Simulation summary

1. solid ZrF₄ (C2/c), etch reaction ZrF4(s) + 2 Hacnac(g) → ZrF2(acnac)2(g) + 2 HF(g) (acnac = 4-iminopent-2-en-2-olate): RPBE//r2SCAN+rVV10 (remark: only r2SCAN+rVV10 has a lab check's verdict) overall reaction energy, normalised to the number of atoms removed 1.01 eV
2. amorphous-phase GaF₃, reaction Ga* + 3 F* + Zn(C2H5)2(g) → Ga vacancy + GaF2(C2H5)(g) + ZnF(C2H5)(g) at a top Ga atom (originally bonded to 5 F), 1.39 nm² surface cell: HSE06-D3(BJ)//r2SCAN+rVV10 (remark: r2SCAN+rVV10 missed its lab check on which materials etch; one site of one small amorphous model) overall reaction energy, normalised to the number of atoms removed 2.06 eV
3. fluorinated (-111) facet of m-HfO₂ carrying 18.3 F per square nanometre, reaction Hf* + 4 F* + 2 Hacnac(g) → Hf vacancy + HfF2(acnac)2(g) + 2 HF(g) (acnac = 4-iminopent-2-en-2-olate) at a top Hf atom (originally bonded to 6 F; already out on the surface, 6.3 Å from its lattice site), reconstructed surface, 1.31 nm² cell: RPBE//r2SCAN+rVV10 (remark: r2SCAN+rVV10 missed its lab check on which materials etch; the surface has many rebuilt forms, and lower ones may exist; the surface is metastable, as it has a lower form) overall reaction energy, normalised to the number of atoms removed 1.38 eV
4. solid LaCl₃ (P63/m), etch reaction LaCl3(s) + SMe2(g) → LaCl3(SMe2)(g): r2SCAN+rVV10 overall reaction energy, normalised to the number of atoms removed 2.38 eV